Calculated properties

beta-CdH2O2, two-dimensional structure, 3 layers by LDA (remark: doubtful) => hole mass (harmonic mean over directions) 1.035 m_e
In2Al3As4Sb (R3m), (11-20) surface, 8.5 Å film by PBE => surface energy 0.49 J/m²
monoclinic WMo3 (P2/m) by PBE => computed band gap 0.00 eV
trigonal Y3Sc2InN6 (P3m1) by PBE => formation energy -1.42 eV per atom